Q: What does DFT-PBEsol give for the (0001) surface of FeRu3 in P63/mmc (8.3 Å film) (remark: doubtful)?
A: The D(E) averaged from about 0.2 eV below to about 0.2 eV above E_F is 1.315 states/eV per atom.